DFT results

r²SCAN with HSE06 band edges gives a Ta(Ti) center in rutile (TiO2) (at the allowed chemical potentials that minimize its formation energy) (remark: further charges may be stable) a formation energy at the VBM for charge state +1 of -2.96 eV and a formation energy at the VBM for charge state 0 of 0.26 eV.

r²SCAN+rVV10 with HSE06 band edges predicts that a N(O) center in ZrOTe (P4/nmm) (at the allowed chemical potentials that minimize its formation energy) has a formation energy at the VBM for charge state 0 of 0.54 eV and a formation energy at the VBM for charge state -1 of 0.55 eV.

r²SCAN with HSE06 band edges gives a Nd(i) center in NdEr3S6 (P2_1/m) (at the allowed chemical potentials that minimize its formation energy) (remark: further charges may be stable) a formation energy at the VBM for charge state +3 of -2.26 eV.

r²SCAN with HSE06 band edges predicts that a Cu(Nb) center in CuNbO3 (P2_1/c) (at the allowed chemical potentials that minimize its formation energy) (remark: further charges may be stable) has a formation energy at the VBM for charge state -2 of 2.21 eV, a formation energy at the VBM for charge state -3 of 3.37 eV and a formation energy at the VBM for charge state -4 of 4.74 eV.